{"compound": "W2MoVTe8", "space_group": "P3m1", "system": "+1.5% biaxial strain in the (0001) plane", "method": "r²SCAN+rVV10", "calculated band gap [eV]": 0.0}